DFT results

| compound | space group | theory | average volume per atom [Å^3/atom] |
|---|---|---|---|
| Ca₃Fe₂PbO₉ | P3̄m1 | DFT (r2SCAN) | 13 |
| In₂BiSbSe₄Te₂ | Cm | r2SCAN+D3(BJ) | 29 |
| Ag₂SnSeTe₂ | Cmc2₁ | r2SCAN+D3(BJ) | 31 |
| ordered CaAuAs₀.₅Sb₀.₅ | P3m1 | OFR2 | 23 |